Simulation summary

## Ru (P63/mmc), cleavage on the (10-10) plane, cut between atomic planes 1.56 Å apart
r²SCAN results
broken-bond density: 52.1 per nm²
constrained (uniaxial-strain) modulus M normal to the plane: 603 GPa

## polar orthorhombic (Pca21) ZrO2 with Sc on 6.25% of the cation sites and compensating vacancies on 1.56% of the O sites, (001) film at -3% biaxial strain, one quasi-random Zr30Sc2O63 cell, uniform polarization reversal through the tetragonal structure
HSE06 on r²SCAN+rVV10 geometries results
calculated VBM–CBM gap (at the transition state): 5.34 eV

## the gas-phase dissociative ionization e⁻ + Si(OMe)2(OiPr) → Si(OMe)(OiPr)⁺ + OCH3 + 2 e⁻
ωB97M-V//ωB97X-D3(BJ) results
remark: not checked against measurements
0 K thermochemical threshold energy: 11.01 eV

## isolated neutral Co–Hf diatomic system, lowest-lying state found, rV(r)/(Z_1Z_2) in atomic units
scalar-relativistic r²SCAN results
remark: not checked against measurements; r2SCAN's free Co atom has a configuration that isn't the lowest in CCSD(T); lacks spin-orbit coupling, which matters here
interatomic screening function at 1 Å separation: 0.00433
interatomic screening function at 1.1 Å separation: 0.00275
interatomic screening function at 1.2 Å separation: 0.00169
interatomic screening function at 1.3 Å separation: 0.000985
interatomic screening function at 1.4 Å separation: 0.000513
interatomic screening function at 1.5 Å separation: 0.000210

## Al3O3N (amorphous), one H2O molecule, energetically preferred site in one glass model, centered 2.11 Å from the nearest atom of the unperturbed network, closest approach H–O at 1.58 Å
r²SCAN on r²SCAN+rVV10 geometries results
remark: not checked against measurements; a learned potential made the glass; for the intact gas, which may also react with the glass
solution energy (relative to the free gas, negative if bound): 0.04 eV

## amorphous In-Zn oxide (In:Zn = 5:1), nearest metal to an H on metal at an O vacancy holding one H (charge +1)
HSE06 ΔSCF on r²SCAN geometries results
remark: not checked against measurements; a learned potential made the glass; without the cell's charged background, about 0.2 eV higher per unit of positive charge
average In 3d binding energy shift for 4 sites occupied by In, with respect to the In average in the defect-free film: 0.26 eV
lowest In 3d chemical shift from the mean indium binding energy in the defect-free film (4 sites where the atom is indium): -0.25 eV
In 3d BE shift vs. the defect-free film's In mean (highest of 4 sites occupied by In): 0.46 eV

## cubic AlP, point defect Ru_i, each chemical potential set to the energy per atom of the pure element
rev-vdW-DF2 with HSE06 band edges results
remark: a lower state may be missing; not checked against measurements
midgap formation energy: 2.26 eV
preferred defect charge q with the electron chemical potential at mid-gap: 1 e

## the gas-phase dissociative electron attachment e⁻ + AlMeI → AlI + CH3⁻
r²SCAN-D4//ωB97X-D3(BJ) results
remark: not checked against measurements
0 K thermochemical threshold energy: 1.78 eV